Computed values

Al2O3/Si(001), O atom (bonded to 1 Si at 1.58 Å and 1 Al at 1.77 Å with an angle of 148°; 3.0 Å from the defect's centre; 0.2 Å into the amorphous Al2O3 from the interface) at a Si dangling bond (backed by two Si and one O) with P in place of the Si (charge -2; 0.5 Å into the Si from the interface) in a stack; r²SCAN ΔSCF on HSE06 geometries (remark: atoms' shifts narrowly missed their lab check; one small model of the interface; includes a wider rearrangement of the stack; the defect has rebonded away from its first site); core-level O 1s binding-energy shift (relative to the mean line inside the amorphous Al2O3 without the defect) -2.43 eV
amorphous oxide with a metal composition of In:Ga:Zn = 1:1:4, O atom (bonded to 1 In and 3 Zn; 3.65 Å from the defect) at an O vacancy with one H 2.9 Å away (charge -1; as H on metal; the missing O was bonded to 4 Zn; the metals nearest to the vacant site are Zn at 1.1 Å, Zn at 1.6 Å, Zn at 2.2 Å, Zn at 3.2 Å and Zn at 3.3 Å); HSE06 on r²SCAN geometries (remark: such values missed their lab check; a learned potential made the glass; metals trap two of the electrons, and in HSE06 such forms are almost never as stable as charge +1; includes a lasting rearrangement of the glass); quadrupole coupling C_Q of ¹⁷O 1.81 MHz
reactant complex (RC) of the protolysis HfF4(g) + CH3CH2OH(g) → Hf(CH3CH2O)F3(g) + HF(g), S = 0; ωB97X-D3(BJ); Hf-F distance (bond that the reaction breaks) 1.94 Å; Hf-F Mayer bond order (bond that the reaction breaks) 0.89; H-O distance (bond that the reaction breaks) 0.97 Å; H-O Mayer bond order (bond that the reaction breaks) 0.95; Hf-O distance (bond that the reaction forms) 2.31 Å; Hf-O Mayer bond order (bond that the reaction forms) 0.30
periclase (MgO), Au on the Mg site (AuMg), net spin moment: 1 μB for charge 0, 0 μB for charge -1; r2SCAN (remark: such values missed their lab check); relaxation energy (charge 0, from the geometry of charge -1) 1.23 eV; Huang Rhys factor (charge 0, from the geometry of charge -1) 20; effective phonon energy (charge 0, along the 0/-1 configuration coordinate) 54 meV; relaxation energy (charge -1, from the geometry of charge 0) 1.34 eV; Huang Rhys factor (charge -1, from the geometry of charge 0) 22; effective phonon energy (charge -1, along the 0/-1 configuration coordinate) 54 meV
am-Ga2O3, O atom (bonded to 3 Ga at 1.91 to 1.94 Å), pristine structure from quench run 5; r2SCAN (remark: such values missed their lab check; a learned potential made the glass); quadrupole coupling C_Q of ¹⁷O 5.76 MHz; field-gradient asymmetry η 0.33
ZrN (space group Fm-3m), B diffusing interstitially, B_N at rest (N ejected), p(B2H6) = p(H2) = 1 bar, infinite dilution, compound formation suppressed; r²SCAN+rVV10 + harmonic transition-state theory on rescaled r²SCAN geometries and vibrations (remark: not checked against measurements); log10 of the permeability in atoms/(m s) (100 °C) -54.4; log10 of the permeability in atoms/(m s) (400 °C) -17.7; log10 of the permeability in atoms/(m s) (800 °C) -0.6
amorphous InGaZnO4 (cooled at 3 K/ps), O atom (bonded to 1 In, 1 Ga and 2 Zn; 3.80 Å from the defect) at an O vacancy (charge 0; the missing O was bonded to 2 In and 1 Ga; nearest metals In at 1.4 Å, In at 2.3 Å, Ga at 2.4 Å, In at 3.1 Å and Zn at 3.2 Å); LAK on r²SCAN geometries (remark: such values missed their lab check; a learned potential made the glass; the sign means little, as η is near 1); quadrupole coupling C_Q of ¹⁷O 3.43 MHz
saddle point for gas-phase formation of SiHCl2SiHCl2 from SiHCl3 and SiHCl by insertion, singlet-state reaction; ωB97X-D3(BJ); Si-Cl distance (breaking bond) 2.16 Å; Si-Cl Mayer bond order (breaking bond) 0.85; Si-Si distance (forming bond) 2.59 Å; Si-Si Mayer bond order (forming bond) 0.56; Si-Cl distance (forming bond) 2.41 Å; Si-Cl Mayer bond order (forming bond) 0.54
wurtzite CdS (space group P6_3mc), interstitial Ag atom (Ag_i), atoms exchanged with reservoirs of the pure elements; HSE06 (remark: a lower state may be missing; not checked against measurements); formation energy with Fermi level in mid gap 0.82 eV; most stable charge with Fermi level in mid gap 1 e; formation energy with Fermi level at valence band top (charge +1) -0.29 eV
the gas-phase abstraction Si(CH3)3(N(CH3)2) + NH2 → Si(CH3)3(N(CH2)(CH3)) + NH3; transition-state theory with Eckart tunneling on PBE0-D3(BJ)//ωB97X-D3(BJ); log10 of the rate constant in cm³ molecule⁻¹ s⁻¹ (100 °C, high-pressure limit) -12.5; log10 of the rate constant in cm³ molecule⁻¹ s⁻¹ (200 °C, high-pressure limit) -12.6; log10 of the rate constant in cm³ molecule⁻¹ s⁻¹ (300 °C, high-pressure limit) -12.7; log10 of the rate constant in cm³ molecule⁻¹ s⁻¹ (400 °C, high-pressure limit) -12.7
amorphous Si40O70 (SiOₓ, x = 1.75), reaction Si-Si + HCl → Si-Cl + H-Si of one molecule with one Si-Si bond, mean of representative bonds, n = 3; PBE0-D3(BJ) on r²SCAN+rVV10 geometries (remark: the same calculation in r2SCAN+rVV10 missed its lab check on reaction energies; the glass is a bond-switching model; many such bonds gave no path); reaction energy (from the free gas and the empty glass, negative if favourable) 0.28 eV
h-BN, H-B pair (H_i–B_N), at the measured lattice, charge 0, spin 1/2, about Cs symmetry, nucleus: B with 1 H at 1.24 Å and 3 B at 1.59 to 1.69 Å, part of the defect and with the most spin; HSE06; quadrupole coupling eQVzz/h of ¹¹B -3.61 MHz; field-gradient asymmetry η 0.71; net spin on the atom (in its Voronoi cell) 0.415 electrons; net s spin on the atom (in its PAW sphere) 0.018 electrons; net p spin on the atom (in its PAW sphere) 0.261 electrons
S replacing O near the interface of amorphous HfO2 on a single WS2 layer, interface 1, depth 0.7 Å into a-HfO2, 2 hafnium neighbors; HSE06+D3(BJ) (remark: one site in one model; not converged with the cell's size; this method missed its lab check); effective correlation energy U (charge +1) -0.86 eV
substitutional hydrogen on an oxygen site, H_O, in amorphous indium silicon zinc oxide (In:Si:Zn = 3:1:2), averaged over sites; HSE06 (remark: a learned potential made the glass; not checked against measurements); lowest single-hop barrier (charge +1, from H on metal to a hydroxyl) 1.10 eV; lowest single-hop barrier (charge +1, H moves among the metals) 1.38 eV
orthorhombic (Pca2_1) Hf0.5Zr0.5O2(001) ferroelectric capacitor with W(110) electrodes at zero bias, film of 8 cation layers, cation-ordered alloy, lattice-matched bcc W, sharp interfaces and one domain, cubic fluorite as the P = 0 reference, first metal plane of the top electrode made of Ti; TASK on r²SCAN+rVV10 geometries (remark: not checked against measurements; a band edge is near the Fermi level in r2SCAN+rVV10, so carriers may spill into the film; electrons in the film probably pin an interface's barrier); difference between the polarities in the two interfaces' mean electron barrier (polarized up minus down) -0.95 eV
amorphous oxide with a metal composition of In:Ga:Zn = 1:4:1, O atom (of a hydroxyl; neighbours Ga at 1.94 Å (which has 4 O), Zn at 2.04 Å (4 O); H at 0.970 Å; 0.97 Å from the defect) at interstitial H (charge +1; as a hydroxyl; nearest metals Ga at 2.5 Å, Zn at 2.5 Å, In at 3.0 Å, Ga at 3.4 Å and In at 3.4 Å); r²SCAN with half a core hole (remark: such values missed their lab check; a learned potential made the glass); shift of the onset of the O K-edge absorption (relative to the same atom without the defect) 2.23 eV; shift of the centroid of the O K-edge absorption (relative to the same atom without the defect) 1.41 eV
W at the Σ = 9 (114)[1-10] symmetric tilt grain boundary in fcc Ir, segregant areal density 0.8 nm^-2; r2SCAN (remark: this method missed its lab check; a lower structure may exist); segregation energy from its most stable site in bulk Ir (negative if bound) (most stable site) -0.36 eV
P on Si's site near the interface of Si4O5N2 on Si(001), 1.6 Å into the amorphous Si4O5N2 from interface 2, at a site bonded to 1 N + 3 O; r2SCAN (remark: one site in one model; one charge is only metastable; includes a wider rearrangement of the stack; the same calculation in HSE06 missed its lab check); transition level above valence band of Si (+1/0) 1.08 eV; transition level above valence band of Si (+1/-1) 1.08 eV; transition level above valence band of Si (0/-1) 1.08 eV
α-In2Se3-type AlInTe3 monolayer ordered Te-Al-Te-In-Te upward, relative to the fourfold-metal-below polar form, a polar AbBaC stacking on its own relaxed lattice; PBEsol (remark: not checked against measurements; the gap closes away from the polar form, so it's sensitive to the k-mesh); energy relative to the polar form 2.18 meV per 5-atom cell
reaction Hf(NH3)(Cp)* → Hf(NH3)* + (Cp)* on Hf/N-terminated HfN(100); RPBE//rev-vdW-DF2 (remark: only an estimate, as no saddle converged); activation barrier from the adsorbed reactant 1.45 eV
amorphous In-Ga-Zn oxide (In:Ga:Zn = 3:2:1), In atom (bonded to 6 O at 2.09 to 2.37 Å), defect-free, quenched sample 8; r2SCAN (remark: such values missed their lab check, which had only other elements; a learned potential made the glass); quadrupole coupling C_Q of ¹¹⁵In -133 MHz; field-gradient asymmetry η 0.85
CuCl(s) (space group F-43m), etch reaction CuCl(s) + iPrOH(g) → Cu(OiPr)(g) + HCl(g); r²SCAN+rVV10; overall reaction energy per atom removed 3.91 eV
adsorbate-free Cu (111) facet, surface Cu atom (bonded to 9 Cu, and to 2 C and Co of the adsorbate; 0.2 Å above the adsorbate-free surface's top heavy atom) beside intact adsorbed dicobalt hexacarbonyl tert-butylacetylene, at a coverage of 0.67/nm²; r²SCAN on r²SCAN+rVV10 geometries (remark: partly dissociated, with a bond stretched by over 18%); Bader charge of Cu (ground state) 0.16 e; Bader charge of Cu (with the core hole, counting its charge) 0.65 e
2H-AlN, H-Ti pair (H_i–Ti_Al), N↑ − N↓ equivalent to 0 μB at q = +2 and 1 μB at q = +1, higher-lying local minimum at q = +1; r2SCAN (remark: one charge is never the lowest (negative U); the pair isn't bound at some charges; such values missed their lab check); relaxation energy (charge +2, from the geometry of charge +1) 0.81 eV; Huang Rhys factor (charge +2, from the geometry of charge +1) 11; effective phonon energy (charge +2, along the +2/+1 configuration coordinate) 66 meV; relaxation energy (charge +1, from the geometry of charge +2) 0.79 eV; Huang Rhys factor (charge +1, from the geometry of charge +2) 12; effective phonon energy (charge +1, along the +2/+1 configuration coordinate) 61 meV
CuAu-type In0.5Ga0.5As, In on the As site (InAs), ordered alloy, ground-state structure in each charge state; r2SCAN (remark: not checked against measurements); relaxation volume (charge 0) 11.0 Å³; slope of the formation energy with tensile biaxial strain in the (001) plane (charge 0) 39 meV/%; slope of the formation energy with tensile strain under uniaxial stress along [100] of the tetragonal cell (charge 0, minimum over orientations) -72 meV/%; slope of the formation energy with tensile strain under uniaxial stress along [100] of the tetragonal cell (charge 0, maximum over orientations) 111 meV/%
oxygen interstitial near the heterointerface of an amorphous HfO2 film on amorphous SiO2, a-HfO2, 1.0 Å from interface 2, neighbours 2 Hf + 1 O at q = +2, 2 Hf + 1 Si at q = -2; HISS (remark: one site in one model; a metastable level in HSE06; the defect moves or rebonds away from this site; not converged with the cell's size; the same calculation in HSE06 missed its lab check); transition level above valence band of amorphous HfO2 (-1/-2) 2.42 eV
CH4 adsorbed on GaN(10-10), with one NH2 on each top Ga and one H on each top N, coverage 1.01 per nm², intact; RPBE-D3//r²SCAN+rVV10 (remark: not checked against measurements); adsorption energy (negative if bound) -0.18 eV
amorphous ternary oxide containing indium and zinc in a mole ratio of 2 to 1, In atom (neighbours O at 2.12, 2.13, 2.15 and 2.18 Å; H at 1.79 Å; nearest metal Zn at 3.09 Å; 1.79 Å from the defect) at an O vacancy holding one H (charge +1; as H on metal; the missing O was bonded to 2 In and 1 Zn; nearest metals Zn at 1.8 Å, In at 2.1 Å, In at 2.6 Å, In at 3.7 Å and Zn at 3.8 Å); r²SCAN ΔSCF (remark: not checked against measurements; a learned potential made the glass; includes a lasting rearrangement of the glass; without the cell's charged background, about 0.2 eV higher per unit of positive charge); core-level In 3d binding-energy shift (relative to its element's mean in the defect-free film) 0.20 eV
m-ZrO2, C on the O site (CO), 3-coordinate O site, mean O–Zr bond length 2.09 Å, spin-only moments 2 μB (charge +2) and 1 μB (charge +1), charge +1 in a higher-lying local minimum; HISS (remark: one charge is never the lowest (negative U); the spin is unsure; the host also self-traps holes; such values missed their lab check); vertical emission energy if radiative (hole capture at charge +1) 2.49 eV; vertical photoionization energy (hole release from charge +2) 4.76 eV
SiO2 on Si(110), Si dangling bond (backed by three O) with added OH (charge 0; 4.5 Å into the amorphous SiO2 from the interface; nearest its centre are O at 0.5 Å, H at 1.0 Å and Si at 1.3 Å) in a stack; PBEsol on HSE06 geometries (remark: atoms' shifts narrowly missed their lab check; one small model of the interface); initial-state Si 2p binding-energy shift caused by the defect (one atom 3.4 Å from the defect's centre, the lower in value of 2 sorts there) -0.10 eV; initial-state Si 2p binding-energy shift caused by the defect (one atom 3.4 Å from the defect's centre, the higher in value of 2 sorts there) -0.01 eV; initial-state O 1s binding-energy shift caused by the defect (one atom 3.4 Å from the defect's centre) 0.10 eV; initial-state O 1s binding-energy shift caused by the defect (one atom 3.5 Å from the defect's centre) 0.03 eV; initial-state O 1s binding-energy shift caused by the defect (one atom 3.6 Å from the defect's centre) -0.09 eV; initial-state Si 2p binding-energy shift caused by the defect (one atom 3.7 Å from the defect's centre) 0.17 eV
all-amorphous Hf0.5Zr0.5O2-on-SiO2 stack, interstitial H (charge +2; spin moment 1 μB; 5.0 Å into the amorphous Hf0.5Zr0.5O2 from the interface; nearest its centre are H at 0.0 Å, O at 1.0 Å and O at 2.1 Å) in a stack; PBEsol on HSE06 geometries (remark: atoms' shifts narrowly missed their lab check; one small model of the interface); initial-state O 1s binding-energy shift caused by the defect (one atom 1.0 Å from the defect's centre) 1.58 eV; initial-state O 1s binding-energy shift caused by the defect (one atom 2.1 Å from the defect's centre) 0.48 eV; initial-state O 1s binding-energy shift caused by the defect (one atom 2.4 Å from the defect's centre) 0.29 eV; initial-state Zr 3d binding-energy shift caused by the defect (one atom 2.6 Å from the defect's centre) 0.39 eV; initial-state O 1s binding-energy shift caused by the defect (one atom 2.7 Å from the defect's centre) 0.24 eV; initial-state Zr 3d binding-energy shift caused by the defect (one atom 2.7 Å from the defect's centre) 0.38 eV
α-Al2O3(0001) hydroxylated to 15.3 bridging OH/nm², reaction O-Zr(NEtMe)3* + H2O → O-Zr(NEtMe)2(OH)* + HNEtMe (co-reactant's ligand exchange; following O-H* + Zr(NEtMe)4 → O-Zr(NEtMe)3* + HNEtMe; the grafted Zr is bonded to one O and two OH of the surface), 1.37 nm² surface cell; r²SCAN+rVV10 (remark: the saddle covers only part of the step); zero-point correction to the activation barrier (from the adsorbed state) -0.01 eV; zero-point correction to the transition-state energy (relative to the separated reactants) 0.08 eV